GGA-PBEsol predicts that HIV (space group No. 194) (remark: doubtful: it includes the strain energy of another functional's geometry) has a formation energy of 0.05 eV per atom.

SevenNet-l3i5 (machine-learned potential) predicts that In3Sb2As (space group C2221) has a formation energy of -0.15 eV per atom.

PET-OMat-S (machine-learned potential) gives molybdenum phosphide (space group No. 194) a formation energy of -0.64 eV per atom.

r2SCAN meta-GGA gives lanthanum tantalate (space group No. 36) (remark: doubtful: it includes the strain energy of another functional's geometry) a formation energy of -3.56 eV per atom.

MACE-MPA-0 (machine-learned potential) gives Mg3SeTe2 (space group No. 119) a formation energy of -1.01 eV per atom.

GGA-PBE gives O9Pb3TiZr2 (space group No. 6) (remark: doubtful: it includes the strain energy of another functional's geometry) a formation energy of -2.40 eV per atom.

r2SCAN meta-GGA gives C2SiZr (space group No. 156) (remark: doubtful: it includes the strain energy of another functional's geometry) a formation energy of -0.16 eV per atom.

DFT-LDA predicts that Cd3Ge2MgO6 (space group No. 99) (remark: doubtful: it includes the strain energy of another functional's geometry) has a formation energy of -1.04 eV per atom.

SCAN predicts that AsBaFMg (space group No. 129) (remark: doubtful: it includes the strain energy of another functional's geometry) has a formation energy of -2.28 eV per atom.

DFT-LDA predicts that MoS2Se2W (space group No. 156) has a formation energy of -0.87 eV per atom.

GGA-PBE gives V3Os3GeSi2 (space group Ima2) a formation energy of -0.28 eV per atom.

GGA-PBEsol gives S6Se2Sn3Ti (space group No. 8) a formation energy of -0.58 eV per atom.

GGA-PBE gives HfWSi4 (space group Amm2) a formation energy of -0.21 eV per atom.

GGA-PBE predicts that Ag2Au7Sn2Bi (space group P3m1) has a formation energy of -0.03 eV per atom.

GGA-PBE predicts that Ba3HfO9SnZr (space group No. 38) has a formation energy of -2.96 eV per atom.

r2SCAN meta-GGA predicts that ordered Mg0.5Zn0.5Se (space group No. 160) (remark: doubtful: it includes the strain energy of another functional's geometry) has a formation energy of -1.14 eV per atom.

r2SCAN+D3(BJ)-ATM gives ordered Ta0.4Nb0.6N (space group No. 166) (remark: doubtful: it includes the strain energy of another functional's geometry) a formation energy of -1.10 eV per atom.

GGA-PBE predicts that AlGaInN3 (space group No. 8) (Cm-type order, 57% pairs of dissimilar atoms) (remark: doubtful: it includes the strain energy of another functional's geometry) has a formation energy of -0.49 eV per atom.

DFT-LDA gives AsB2N (space group No. 156) a formation energy of -0.06 eV per atom.

SevenNet-l3i5+D3(BJ) (machine-learned potential) gives ordered Al0.75In0.25N (space group No. 38) (Imm2 configuration) a formation energy of -1.07 eV per atom.

GGA-PBE predicts that Nd2Cr12AsP6 (space group Pm) has a formation energy of -0.48 eV per atom.

PBE+D3(BJ) predicts that Sb2Te2ClI (space group P3m1) has a formation energy of -0.44 eV per atom.

PBE+D3(BJ) predicts that MoReS2Se2 (space group No. 187) has a formation energy of -0.56 eV per atom.

Experimentally, ScCl3 (rhombohedral, R-3) has a formation enthalpy of -918.8 kJ/mol (298 K). WC gives ScCl3 (space group P63/m) (remark: doubtful: it includes the strain energy of another functional's geometry) a formation energy of -2.13 eV per atom.

GGA-PBE gives AlGa5Sb6 (space group No. 157) (remark: doubtful: it includes the strain energy of another functional's geometry) a formation energy of -0.15 eV per atom.

PW91 gives MgZn2O3 (space group Cm) (remark: doubtful: it includes the strain energy of another functional's geometry) a formation energy of -1.87 eV per atom.

MACE-MPA-0 (machine-learned potential) predicts that PtAg (space group Pm) has a formation energy of -0.01 eV per atom.

revTPSS predicts that Cd3O8Sc2Sn (space group No. 8) (remark: doubtful: it includes the strain energy of another functional's geometry) has a formation energy of -1.97 eV per atom.

As measured, AlAs (F-43m) has a formation enthalpy of -27.8 kcal/mol (298 K). PBE+D3(BJ) gives B1 aluminum arsenide a formation energy of -0.22 eV per atom.

MACE-MPA-0 (machine-learned potential) gives HfN4V3 (space group No. 65) a formation energy of -1.19 eV per atom.

r2SCAN+rVV10 predicts that MoS4Ta (space group No. 187) (remark: doubtful: it includes the strain energy of another functional's geometry) has a formation energy of -1.14 eV per atom.

GGA-PBE predicts that ordered Cd0.8Hg0.2S (space group No. 119) has a formation energy of -0.53 eV per atom.